DFT results

Crystal & Space group & System & Functional & Remark & Formation energy [eV per atom] \\
\hline
ScZrZn2 & P4/mmm, #123 & - & r2SCAN+SOC & - & -0.37 \\
Ag2Al6As3PTe4 & Fmm2 & - & PET-OMat-S (machine-learned potential) & - & -0.41 \\
Sr5Ga2Bi & I4/mcm, #140 & - & PET-MAD-S 1.6 (machine-learned potential) & - & -0.64 \\
V6IrAu & Pm-3, #200 & - & r2SCAN meta-GGA & - & -0.31 \\
SnZnSSe & P3m1 & - & rVV10 & - & -0.53 \\
Zr4Rh4In3Ga & Imm2, #44 & - & DFT-LDA & doubtful: it includes the strain energy of another functional's geometry & -0.54 \\
Y3AuAl3Si2 & P-62m & - & DFT-LDA & doubtful: it includes the strain energy of another functional's geometry & -0.77 \\
Fe4Pt2Pd5Ni5 & Cm, #8 & - & HSE06 hybrid DFT & doubtful: it includes the strain energy of another functional's geometry & -0.36 \\
IrSnS4 & C2/m, #12 & free-standing 2D crystal, layer count 1 & HSE06+D3(BJ) & doubtful: it includes the strain energy of another functional's geometry & -0.34 \\
Hf3Si2 & P4/mbm, #127 & - & DFT (PBEsol) & - & -0.87 \\
Si7C & I-42m, #121 & - & DFT (PBEsol) & - & 0.08 \\
MgBrAt & C2/m, #12 & free-standing 2D crystal, layer count 1 & DFT (PBEsol) & doubtful: it includes the strain energy of another functional's geometry & -1.32 \\
Ti2TaZn & P4/mmm & - & MACE-MPA-0 (machine-learned potential) & - & -0.10 \\
In2ScAg2Pd & I4/mmm, #139 & - & OFR2 & doubtful: it includes the strain energy of another functional's geometry & -0.33 \\
ScMnPb & P-62m, #189 & - & PET-OMat-S (machine-learned potential) & - & -0.07 \\
Cd2Ge2PSb3 & C2, #5 & - & PET-OMAD-S (machine-learned potential) & - & 0.04 \\
Pb3Zn2S5 & C2/m & - & HSE06 hybrid DFT & - & -0.57 \\
ScRu2CP & Cmcm, #63 & - & DFT (PBEsol) & - & -0.64 \\
Zr3VMo2Ge4 & Amm2, #38 & - & DFT (PBEsol) & - & -0.58 \\
In4P3As & R3m & - & PBEsol+D3(BJ) & doubtful: it includes the strain energy of another functional's geometry & -0.13 \\
GaS2 & P-1, #2 & - & rSCAN & doubtful: it includes the strain energy of another functional's geometry & -0.58 \\
Nb4V2C3 & P31m & - & r2SCAN+rVV10 & - & -0.56 \\
MgY3Ir3Zn2 & Amm2, #38 & - & PET-MAD-S 1.6 (machine-learned potential) & - & -0.75 \\
SrNi2Si2N & I4/mmm, #139 & - & r2SCAN meta-GGA & - & -0.83 \\
Nb5WMo4 & P4/mmm & - & DFT (PBEsol) & - & -0.11 \\
ZrTiTe3 & P21/m & - & vdW-DF3-opt2 & doubtful: it includes the strain energy of another functional's geometry & -0.83 \\
MgAgAs-type ErNiSb & - & - & r2SCAN meta-GGA & doubtful: it includes the strain energy of another functional's geometry & -1.10 \\
Hf3Ti4N7 & I4mm & - & rev-vdW-DF2 & doubtful: it includes the strain energy of another functional's geometry & -1.93 \\
Ta2CrMn3 & R-3m, #166 & - & r2SCAN meta-GGA & doubtful & -0.07 \\
In2AlGa3P4As2 & C2, #5 & - & r2SCAN meta-GGA & - & -0.47 \\
TiTaMo2 & P4mm, #99 & - & HSE06 hybrid DFT & doubtful: it includes the strain energy of another functional's geometry & -0.07 \\
Pd3PtO2Cl4 & C2/m, #12 & - & HSE06 hybrid DFT & - & -0.61 \\